Q: What does LDA give for Ba$_2$ScSbO$_6$ (space group Fm-3m, #225) (remark: without LO-TO splitting)?
A: The highest-frequency Γ mode without LO–TO splitting is 754 cm⁻¹.

Task: estimate the MACE-MPA-0 (machine-learned potential) result for Rb3P (space group P63/mmc) (remark: without LO-TO splitting).
Answer: highest-frequency Γ mode without LO–TO splitting 139 cm⁻¹

Q: What does GGA-PBEsol give for BaSr$_3$Cu$_4$Sb$_4$ (space group C2/m, #12) (remark: without LO-TO splitting)?
A: The highest-frequency Γ mode without LO–TO splitting is 192 cm⁻¹.

Task: estimate the GGA-PBEsol result for BeZn$_2$HgTe$_4$ (space group P-42m, #111) (remark: without LO-TO splitting).
Answer: highest-frequency Γ mode without LO–TO splitting 422 cm⁻¹

Task: estimate the PET-OMAD-S (machine-learned potential) result for BaAl$_2$Te$_4$ (space group I422, #97) (remark: without LO-TO splitting).
Answer: highest-frequency Γ mode without LO–TO splitting 338 cm⁻¹

Task: estimate the MACE-MPA-0 (machine-learned potential) result for InAgSSe (space group R-3m) (on the lattice of YAgSSe) (remark: without LO-TO splitting).
Answer: highest-frequency Γ mode without LO–TO splitting 210 cm⁻¹

Task: estimate the r²SCAN result for Pb$_2$BiI (space group R-3m, #166) (remark: without LO-TO splitting).
Answer: highest-frequency Γ mode without LO–TO splitting 82 cm⁻¹

Task: estimate the r²SCAN result for Y$_3$CuPbS$_7$ (space group P6$_3$, #173) (remark: without LO-TO splitting).
Answer: highest-frequency Γ mode without LO–TO splitting 350 cm⁻¹

Q: What does LDA give for Pb$_2$CdSSe$_2$ (space group Imm2, #44) (remark: without LO-TO splitting)?
A: The highest-frequency Γ mode without LO–TO splitting is 193 cm⁻¹.

Q: What does GGA-PBEsol give for CaLa$_2$SnO (space group P4/mmm, #123) (remark: without LO-TO splitting)?
A: The highest-frequency Γ mode without LO–TO splitting is 330 cm⁻¹.

Task: estimate the r²SCAN result for Zr$_2$TaNbO$_8$F$_2$ (space group P2, #3) (+2.25% (001) biaxial strain, out-of-plane dimension fixed) (remark: without LO-TO splitting).
Answer: highest-frequency Γ mode without LO–TO splitting 880 cm⁻¹

Q: What does r²SCAN give for Be$_4$IrAl (space group F-43m, #216) (remark: without LO-TO splitting)?
A: The highest-frequency Γ mode without LO–TO splitting is 821 cm⁻¹.